Q: What does r²SCAN+D4 give for the (100) surface of Sb2TeS5 in Cmcm?
A: The ionization potential (IP) is 5.54 eV.

Q: What does r²SCAN+rVV10 give for the (010) surface of KDyZnSe3 in Cmcm (remark: 4f levels left out)?
A: The ionization potential (IP) is 3.41 eV.

Task: estimate the r²SCAN+rVV10 result for the (110) surface of Ag1 Cd1 Ga1 Te3 in C222$_{1}$.
Answer: ionization potential (IP) 5.22 eV

Task: estimate the DFT-r2SCAN result for the (100) surface of K2 Se3 Sn1 in P2$_{1}$/c.
Answer: ionization potential (IP) 4.75 eV

Task: estimate the r²SCAN+rVV10 result for the (100) surface of In1 Li1 O2 in I4$_{1}$/amd.
Answer: ionization potential (IP) 5.65 eV

Task: estimate the r²SCAN+U result for the (112) surface of Ni1 O4 Se1 in Cmcm.
Answer: ionization potential (IP) 8.04 eV

Q: What does DFT-r2SCAN give for the (11$\bar{2}$0) surface of Cd1 S1 in P6$_{3}$mc?
A: The ionization potential (IP) is 6.24 eV.
Measurements on Cd1 S1 (phase not stated) find an ionisation energy of 7.26 eV (photothreshold).

Task: estimate the DFT-r2SCAN result for the (011) surface of Ba1 O21 V8 in P$\bar{1}$.
Answer: ionization potential (IP) 7.37 eV

Q: What does DFT-r2SCAN give for the (110) surface of ordered Ba$_{0.5}$Ca$_{0.5}$O$_{2}$ in P$\bar{1}$?
A: The ionization potential (IP) is 3.97 eV.

Q: What does DFT-r2SCAN give for the (001) surface of KTiTaO5 in Pnma?
A: The ionization potential (IP) is 6.12 eV.

Q: What does DFT-r2SCAN give for the (10$\bar{1}$1) surface of As2 Ca1 Mg2 in P$\bar{3}$m1?
A: The ionization potential (IP) is 3.99 eV.

Task: estimate the r²SCAN+rVV10 result for the (110) surface of In2 Se1 Si1 in I$\bar{4}$2d.
Answer: ionization potential (IP) 5.15 eV

Q: What does DFT-r2SCAN give for the (001) surface of Al1 As8 B15 P8 in C2?
A: The ionization potential (IP) is 4.70 eV.

Task: estimate the r²SCAN+rVV10 result for the (111) surface of ZrP2S7 in Fddd.
Answer: ionization potential (IP) 6.21 eV

Task: estimate the r²SCAN+rVV10 result for the (110) surface of ordered HgTe$_{0.75}$Se$_{0.25}$ in Pmn2$_{1}$.
Answer: ionization potential (IP) 5.26 eV

Task: estimate the r²SCAN+rVV10 result for the (10$\bar{1}$0) surface of Cu1 La3 S7 Si1 in P6$_{3}$.
Answer: ionization potential (IP) 5.59 eV

Task: estimate the r²SCAN+rVV10 result for the (001) surface of Al1 Mg1 O4 Sc1 in P2$_{1}$/m.
Answer: ionization potential (IP) 6.97 eV

Task: estimate the r²SCAN+rVV10 result for the (100) surface of Ca5 Sb2 Te2 in Cmce.
Answer: ionization potential (IP) 3.85 eV

Task: estimate the r²SCAN+U+rVV10 result for the (001) surface of Cu2 Mg1 O4 in I4$_{1}$/amd.
Answer: ionization potential (IP) 6.06 eV

Task: estimate the r²SCAN+rVV10 result for the (11$\bar{2}$0) surface of ordered MgSe$_{0.5}$S$_{0.5}$ in R3m.
Answer: ionization potential (IP) 6.45 eV

Task: estimate the DFT-r2SCAN result for the (110) surface of Cd1 Ge1 In2 N4 in Pmn2$_{1}$.
Answer: ionization potential (IP) 5.25 eV

Q: What does DFT-r2SCAN give for the (001) surface of Cs1 F1 O3 U1 in P2$_{1}$/m?
A: The ionization potential (IP) is 5.93 eV.

Q: What does r²SCAN+D4 give for the (0001) surface of F2 O6 P2 Zr1 in P$\bar{3}$m1?
A: The ionization potential (IP) is 8.31 eV.

Task: estimate the r²SCAN+U+rVV10 result for the (001) surface of CrOCl in Pmmn.
Answer: ionization potential (IP) 6.78 eV